Calculated properties

HSE06 on r2SCAN geometries run on melt-quenched amorphous InGaZnO₄ (quench rate 270 K/ps), O atom (neighbours Ga at 1.87 Å (which has 4 O), In at 2.07 Å (5 O), In at 2.14 Å (5 O); 2.31 Å from the defect) at an O vacancy holding one H (charge +1; as H on metal; the missing O was bonded to 2 In and 1 Ga; nearest metals Ga at 1.9 Å, In at 2.1 Å, In at 2.5 Å, Ga at 3.5 Å and In at 3.5 Å) (remark: such values missed their lab check; a learned potential made the glass) finished: quadrupole coupling C_Q of ¹⁷O = 5.44 MHz, field-gradient asymmetry η = 0.22